At the ωB97M-V//r2SCAN+rVV10 level, the reaction BH3(g) + H* → BH2* + H2(g) (exchange with a surface group; the two bonds swap partners) at a surface Si atom on Si(110) surface with H termination (1.25 nm² supercell) (remark: not checked against measurements) shows an adsorption energy before reaction (negative if bound) of -0.64 eV, a reaction energy (from the separated reactants to the separated products) of 0.20 eV, a reaction energy (from the separated reactants to the adsorbed products, before desorption) of 0.15 eV and a desorption energy of the gaseous product of 0.05 eV.